compound & case & theory & remark & net GPC (Ru, 200 °C) [atoms/nm²] & net GPC (Ru, 300 °C) [atoms/nm²] \\
\hline
thermal ALD of Ru on Ru(0001) from Ru(CO)5, then HI, then H2 & doses: 10 Pa for 2 s then 100 Pa for 10 s then 100 Pa for 10 s, with 5 s purges & a mean-field microkinetic model on r²SCAN+rVV10//rev-vdW-DF2 (worse than guessing on published processes) & this model missed its lab check; the model has no sink for the precursor's carbon, so any that stays limits growth; unlimited, CVD-like growth from an endless supply of gas, with solid C favoured & 100 & 22000 \\